DFT results

| Formula | Case | Functional | Remark | ¹⁷O quadrupolar coupling constant C_Q [MHz] |
|---|---|---|---|---|
| amorphous Ga-Zn mixed oxide with a molar Ga-to-Zn ratio of 5:1 | O atom (bonded to 2 Ga and 1 Zn; 3.25 Å from the defect) at interstitial H (charge +1; as a hydroxyl; nearest metals Ga at 2.5 Å, Ga at 2.6 Å, Ga at 3.1 Å, Ga at 3.4 Å and Ga at 3.5 Å) | LAK on r²SCAN geometries | such values missed their lab check; a learned potential made the glass; the sign means little, as η is near 1 | -4.68 |